## reaction 5 Ti(CH3)2Cp2(g) + 9 SiH2Cl2(g) → Ti5Si3(s) + 10 CpH(g) + 6 SiHCl3(g) + 10/3 CH3CH2CH3(g) + 8/3 H2(g)
RPBE//rev-vdW-DF2 results
remark: this method missed its lab check, putting depositions too far uphill
reaction energy (electronic): -2.35 eV
free energy of reaction, ΔG_r, at 200 °C and a partial pressure of 1 bar for each gas: -7.42 eV
free energy of reaction, ΔG_r, at 300 °C and a partial pressure of 1 bar for each gas: -8.51 eV
free energy of reaction, ΔG_r, at 400 °C and a partial pressure of 1 bar for each gas: -9.55 eV

## theta-Al2O3, hafnium–vacancy defect pair (Hf(Al)–V(Al)), charge -1, spin 1/2, on the Al site with 4 O at a mean 1.77 Å and the Al site with 6 O at a mean 1.93 Å, about Cs symmetry, nucleus: Al with 6 O at 1.84 to 1.97 Å, part of the defect, 3.48 Å from the atom with the most spin
PBEsol on HSE06 geometries results
²⁷Al quadrupolar coupling constant: 3.78 MHz
N↑ − N↓ in the atom's Voronoi cell: 0.000 electrons

## Hf-doped MgZnO2 (Pmc2₁) with 3.12% of the Mg sites replaced by Hf (6.6×10²⁰ cm⁻³), ordered alloy, periodic array of neutral dopants, at the undoped r2SCAN lattice, no spin-orbit coupling
LAK on r2SCAN geometries results
remark: the same calculation in HSE06 missed its lab check
calculated E_g(doped) − E_g(undoped), taken between host-like band edges: -0.071 eV

## V_S–H complex near the a-SiO2/1L-MoS2 interface, 1.5 Å into the monolayer MoS2 from interface 1
HSE06+D3(BJ) results
remark: one site in one model; not checked against measurements
binding energy (positive if bound) relative to interstitial H 0.4 Å into the monolayer MoS2 (Fermi level at the VBM of monolayer MoS2): 0.84 eV
binding energy (positive if bound) relative to interstitial H 0.4 Å into the monolayer MoS2 (Fermi level at mid-gap of monolayer MoS2): 1.28 eV